{"compound": "CaPbSnHfO6", "space_group": "Pmm2, orthorhombic", "method": "PBE", "remark": "doubtful: the cell and its end members may not have kept one structure", "mixing energy relative to Pb2SnHfO6 and Ca2SnHfO6 in the P4mm structure [meV/atom]": 0.455}